{"compound": "AlBN2", "space_group": "Cm, #8", "system": "+3% [010] uniaxial strain", "method": "PBEsol", "energy relative to the unstrained cell [meV/atom]": 15.45, "uniaxial stress, positive in tension [GPa]": 18.75}
{"compound": "Sr2TiRuO6", "space_group": "I4/m, #87", "system": "+1% biaxial (100) strain at constant perpendicular cell length", "method": "MACE-MPA-0 (machine-learned potential)", "energy relative to the unstrained cell [meV/atom]": 2.772, "mean in-plane stress, positive in tension [GPa]": 3.516}
{"compound": "ordered Ge0.25Si0.75O2", "space_group": "P3, #143", "system": "+0.8% [0001] uniaxial strain", "method": "MACE-MPA-0 (machine-learned potential)", "energy relative to the unstrained cell [meV/atom]": 0.639, "uniaxial stress, positive in tension [GPa]": 1.532}
{"compound": "Cu2FeGeS4", "space_group": "I-42m", "system": "+1.6% uniaxial strain along [001]", "method": "SevenNet-0 (machine-learned potential)", "remark": "not the ground state", "energy relative to the unstrained cell [meV/atom]": 0.586, "uniaxial stress, positive in tension [GPa]": 0.648}
{"compound": "HfTiBN", "space_group": "R3m, #160", "system": "ε_biax = -0.5% in the (0001) plane", "method": "PET-MAD-S 1.6 (machine-learned potential)", "energy relative to the unstrained cell [meV/atom]": 0.769, "mean in-plane stress, positive in tension [GPa]": -2.194}
{"compound": "Ti3CN2", "space_group": "Immm, #71", "system": "ε_biax = -2.4% in the (001) plane", "method": "GFN1-xTB (tight binding)", "energy relative to the unstrained cell [meV/atom]": 14.98, "mean in-plane stress, positive in tension [GPa]": -11.04}
{"compound": "Li16TaNbP8O", "space_group": "R3", "system": "+1% biaxial strain in the (0001) plane", "method": "PBEsol", "energy relative to the unstrained cell [meV/atom]": 0.643, "mean in-plane stress, positive in tension [GPa]": 0.838}
{"compound": "MnFeCo3Ni3", "space_group": "P-4m2, #115", "system": "ε_biax = +1% in the (001) plane", "method": "MEAM (force field)", "energy relative to the unstrained cell [meV/atom]": 1.685, "mean in-plane stress, positive in tension [GPa]": 2.347}
{"compound": "Hf2CN", "space_group": "R-3m", "system": "-1% biaxial strain in the (0001) plane", "method": "PBEsol", "remark": "doubtful", "energy relative to the unstrained cell [meV/atom]": 4.253}
{"compound": "GaAl2B3N6", "space_group": "Cm, #8", "system": "+1.5% [010] uniaxial strain", "method": "PBE+D3(BJ)", "energy relative to the unstrained cell [meV/atom]": 3.451, "uniaxial stress, positive in tension [GPa]": 8.437}
{"compound": "ordered Sc0.5In0.5N", "space_group": "C2/m, #12", "system": "ε_biax = +1.5% in the (001) plane", "method": "r²SCAN", "energy relative to the unstrained cell [meV/atom]": 5.151, "mean in-plane stress, positive in tension [GPa]": 4.755}
{"compound": "Mg2CdZn3O6", "space_group": "Pmmm, #47", "system": "ε_biax = +1.6% in the (001) plane", "method": "PBEsol", "energy relative to the unstrained cell [meV/atom]": 4.711, "mean in-plane stress, positive in tension [GPa]": 4.722}
{"compound": "As2Se3", "system": "2D form, biaxial in-plane strain ε = +1.6%", "method": "PBEsol", "energy relative to the unstrained cell [meV/atom]": 2.661, "mean in-plane stress, positive in tension [N/m]": 0.550}
{"compound": "PtNi5", "space_group": "Cmmm, #65", "system": "-2% [001] uniaxial strain", "method": "MEAM (force field)", "energy relative to the unstrained cell [meV/atom]": 1.817, "uniaxial stress, positive in tension [GPa]": -2.518}
{"compound": "BiInO3", "space_group": "Pnma, #62", "system": "ε_biax = +1% in the (001) plane", "method": "PBE+D3", "energy relative to the unstrained cell [meV/atom]": 1.840, "mean in-plane stress, positive in tension [GPa]": 2.033}
{"compound": "Au4PbBi", "space_group": "F-43m", "system": "+0.8% biaxial strain in the (001) plane", "method": "MACE-MPA-0 (machine-learned potential)", "energy relative to the unstrained cell [meV/atom]": 0.411, "mean in-plane stress, positive in tension [GPa]": 0.362}
{"compound": "ordered Ta0.5Nb0.5N", "space_group": "Imm2, #44", "system": "+3% [001] uniaxial strain", "method": "PBE", "energy relative to the unstrained cell [meV/atom]": 15.21, "uniaxial stress, positive in tension [GPa]": 15.22}
{"compound": "VNbO4", "space_group": "Cmmm", "system": "-3.6% uniaxial strain along [100], other dimensions held", "method": "SevenNet-0 (machine-learned potential)", "energy relative to the unstrained cell [meV/atom]": 21.45, "uniaxial stress, positive in tension [GPa]": -16.81}
{"compound": "CdIn4As4S", "space_group": "R3m, #160", "system": "ε_biax = +1.5% in the (10-10) plane", "method": "SevenNet-0 (machine-learned potential)", "energy relative to the unstrained cell [meV/atom]": 2.528, "mean in-plane stress, positive in tension [GPa]": 0.924}
{"compound": "Ga3AsSb2", "space_group": "I-4m2, #119", "system": "ε_biax = +3% in the (001) plane", "method": "PET-OMat-S+D3(BJ) (machine-learned potential)", "energy relative to the unstrained cell [meV/atom]": 12.15, "mean in-plane stress, positive in tension [GPa]": 2.299}
{"compound": "4H-SiC", "system": "ε_biax = +0.8% in the (0001) plane", "method": "PBEsol", "energy relative to the unstrained cell [meV/atom]": 2.287, "mean in-plane stress, positive in tension [GPa]": 4.640}
{"compound": "Ge7Si", "space_group": "Cmm2", "system": "+2% biaxial strain in the (001) plane", "method": "MS2", "energy relative to the unstrained cell [meV/atom]": 9.602, "mean in-plane stress, positive in tension [GPa]": 3.336}
{"compound": "CdHgSe2", "space_group": "P-4m2", "system": "-3% biaxial strain in the (001) plane", "method": "r²SCAN+rVV10", "energy relative to the unstrained cell [meV/atom]": 6.585, "mean in-plane stress, positive in tension [GPa]": -1.217}
{"compound": "cotunnite-type CaH2", "system": "[001]–[100] shear strain: +6.75%", "method": "vdW-DF-C09", "energy relative to the unstrained cell [meV/atom]": 6.454, "shear stress [GPa]": 2.650}
{"compound": "ordered Si1.5Ge1.5N4", "space_group": "Pm, #6", "system": "ε_biax = -0.5% in the (001) plane", "method": "CHGNet 0.3.0 (machine-learned potential)", "energy relative to the unstrained cell [meV/atom]": 0.445, "mean in-plane stress, positive in tension [GPa]": -1.222}
{"compound": "GaHg", "space_group": "P2_13, #198", "system": "-1% [001] uniaxial strain", "method": "PBE", "remark": "doubtful", "energy relative to the unstrained cell [meV/atom]": -0.124}
{"compound": "Sc4InN5", "space_group": "Immm", "system": "+0.8% biaxial strain in the (010) plane", "method": "LDA", "energy relative to the unstrained cell [meV/atom]": 1.990, "mean in-plane stress, positive in tension [GPa]": 3.444}
{"compound": "ferroselite (FeSe2)", "system": "+3% strain along [001], no Poisson relaxation", "method": "MACE-MPA-0 (machine-learned potential)", "energy relative to the unstrained cell [meV/atom]": 7.052, "uniaxial stress, positive in tension [GPa]": 4.641}
{"compound": "ordered RuGe0.25Si0.75", "space_group": "R3, #146", "system": "ε_biax = +4.5% in the (11-20) plane", "method": "r²SCAN", "energy relative to the unstrained cell [meV/atom]": 62.22, "mean in-plane stress, positive in tension [GPa]": 15.35}
{"compound": "GaAlPAs", "space_group": "R3m, #160", "system": "ε_biax = +0.5% in the (11-20) plane", "method": "PET-OMAD-S (machine-learned potential)", "energy relative to the unstrained cell [meV/atom]": 0.537, "mean in-plane stress, positive in tension [GPa]": 0.768}
{"compound": "ferroelectric LiTaO3", "space_group": "R3c", "system": "-1.2% biaxial strain in the (0001) plane", "method": "SevenNet-l3i5+D3(BJ) (machine-learned potential)", "energy relative to the unstrained cell [meV/atom]": 2.158, "mean in-plane stress, positive in tension [GPa]": -2.742}
{"compound": "TiO2", "space_group": "Pnma, #62", "system": "ε_biax = -1% in the (010) plane", "method": "PET-OMAD-S (machine-learned potential)", "energy relative to the unstrained cell [meV/atom]": 0.201, "mean in-plane stress, positive in tension [GPa]": -0.264}